Computed values

| Formula | Space group | Case | Method | Remark | Result |
|---|---|---|---|---|---|
| monoclinic HfO2 | P21/c | Al on Hf's site next to La on Hf's site, charge -2 | r2SCAN | - | Bader charge of O (one atom 4.0 Å from the defect's centre) -1.35 e; Bader charge of O (one atom 4.3 Å from the defect's centre) -1.35 e |
| HfZrO4 | Pc | Ta on Hf's site next to a vacancy of Zr, polar orthorhombic phase, Hf and Zr in alternate (001) planes, charge -1 | r2SCAN | - | Bader charge of O (one atom 4.1 Å from the defect's centre) -1.25 e; Bader charge of Zr (one atom 4.6 Å from the defect's centre) 2.67 e; Bader charge of Hf (one atom 4.6 Å from the defect's centre) 2.66 e; Bader charge of O (one atom 4.8 Å from the defect's centre) -1.31 e; Bader charge of Zr (one atom 4.8 Å from the defect's centre) 2.63 e; Bader charge of Hf (one atom 5.6 Å from the defect's centre) 2.65 e |
| α-cristobalite SiO2(101) with 4.9 Q³ silanols/nm² | - | O atom (in C3H9O4Si; bonded to O and Si) of the adsorbed product of the step O-SiHMe(OEt)* + O3 → O-SiH(OEt)(OOOMe)* (earlier: SiHMe(OEt)2 binds at O-H and loses OEt as EtOH), coverage 0.61 × 10¹⁴ cm⁻² | r²SCAN on r²SCAN+rVV10 geometries | the product may have lower forms | Bader charge of O (ground state) -0.84 e |
| sapphire (Al2O3) | - | defect pair of La at the Al position and Hf at the Al position, charge +1, atom: O with 2 Al at 1.86 to 1.87 Å, 1 Hf at 2.07 Å and 1 La at 2.55 Å, 2.1 Å from the defect | r2SCAN | - | Bader charge of O (ground state) -1.52 e; change in the Bader charge of O (from the perfect crystal) 0.15 e |
| GaN(0001) with H2O adsorbed on a quarter of the first-layer Ga atoms and OH on all the others | - | surface O atom (bonded to 2 H and Ga; donating 2 H bonds to O; 0.1 Å below the adsorbate-free surface's top heavy atom) beside the adsorbed product of the step O-H* + Si2Cl6 → O-Si(SiCl3)Cl2* + HCl (SiCl3 = trichlorosilyl), coverage 0.95 × 10¹⁴ cm⁻² | r²SCAN on r²SCAN+rVV10 geometries | the slab has an unscreened polarization field; the surface is metastable, as it has a lower form; the product may have lower forms | Bader charge of O (ground state) -1.33 e; Bader charge of O (with the core hole, counting its charge) -0.85 e |
| hydroxylated hexagonal La2O3(0001), with 10.0 OH per nm² | - | surface O atom (bonded to 2 La, and to Ta of the adsorbate; 0.1 Å below the adsorbate-free surface's top heavy atom) beside the adsorbed product of the step O-H* + Ta(NtBu)(NEt2)3 → O-Ta(NtBu)(NEt2)2* + HNEt2, coverage 0.83 per nm² | r²SCAN on r²SCAN+rVV10 geometries | one of several forms of this termination; the surface is metastable, as it has a lower form; the product may have lower forms; a little less sure, as it converged slowly | Bader charge of O (with the core hole, counting its charge) -0.79 e |
| hydroxylated β-Ga2O3(010) at a terminal OH coverage of 5.8 nm⁻² and a bridging OH coverage of 5.8 nm⁻² | - | surface O atom (bonded to H and 2 Ga, and to Zr of the adsorbate; donating an H bond to O; 1.7 Å below the adsorbate-free surface's top heavy atom) beside the adsorbed product of the step O-H* + Zr(NMe2)4 → O-Zr(NMe2)3* + HNMe2, coverage 0.73 × 10¹⁴ cm⁻² | r²SCAN on r²SCAN+rVV10 geometries | the product may have lower forms | Bader charge of O (ground state) -1.32 e; Bader charge of O (with the core hole, counting its charge) -0.85 e |
| OH-terminated anatase TiO2(001) (4.7 terminal OH nm⁻²) | - | surface O atom (bonded to Ti, and to Ta of the adsorbate; accepting an H bond from O; 0.1 Å above the adsorbate-free surface's top heavy atom) beside the adsorbed product of the step O-H* + Ta(NMe2)5 → O-Ta(NMe2)4* + HNMe2, coverage 0.78 × 10¹⁴ cm⁻² | r²SCAN on r²SCAN+rVV10 geometries | the real surface's full reconstruction is left out; the product may have lower forms | Bader charge of O (ground state) -1.17 e; Bader charge of O (with the core hole, counting its charge) -0.74 e |
| OH-terminated amorphous InGaZnO4 (6.9 OH nm⁻²) | - | surface O atom (bonded to H and Ga, and to Zr of the adsorbate; donating an H bond to O; 1.4 Å below the adsorbate-free surface's top heavy atom) beside the adsorbed product of the step O-Zr(NMe2)3* + H2O → O-Zr(NMe2)2(OH)* + HNMe2 (earlier: Zr(NMe2)4 binds at O-H and loses NMe2 as HNMe2), coverage 0.86 × 10¹⁴ cm⁻² | r²SCAN on r²SCAN+rVV10 geometries | one small patch, and a learned potential made the glass; the surface is metastable, as it has a lower form; the product may have lower forms | Bader charge of O (ground state) -1.36 e; Bader charge of O (with the core hole, counting its charge) -0.87 e |
| (0001)-oriented wurtzite-phase ZnO, surface-hydroxylated to 5.6 bridging OH groups/nm² | - | O atom (in HO2; bonded to H and O, and to Zn of the surface; donating an H bond to O) of the adsorbed product of the step OH* + H2O2 → OOH* + H2O, coverage 0.92 × 10¹⁴ cm⁻² | r²SCAN on r²SCAN+rVV10 geometries | the slab has an unscreened polarization field; the product may have lower forms | Bader charge of O (ground state) -0.75 e |
| Si0.5Ge0.5(100)-(2×1) slab whose dimer atoms each carry one Cl | - | O atom (bonded to O, and to Si of the surface; O-O 1.51 Å, O-surface Si 1.76 Å) of intact adsorbed O2, coverage 0.82 × 10¹⁴ cm⁻² | r²SCAN on r²SCAN+rVV10 geometries | one random arrangement of the alloy; at best metastable, as a reacted form is lower; a bond of the surface opens; less sure, as electrons probably drifted into a level that the hole pulls down | Bader charge of O (with the core hole, counting its charge) -0.54 e; adsorbate's gain of Bader electrons with the core hole (which overstates the charge transfer) 0.70 |
| bare monoclinic ZrO2(-111) | - | surface O atom (bonded to 2 Zr, and to Si of the adsorbate; level with the adsorbate-free surface's top heavy atom) beside intact adsorbed trisilylamine, coverage 0.75 per nm² | r²SCAN on r²SCAN+rVV10 geometries | at best metastable, as a reacted form is lower | Bader charge of O (ground state) -1.45 e; Bader charge of O (with the core hole, counting its charge) -0.88 e |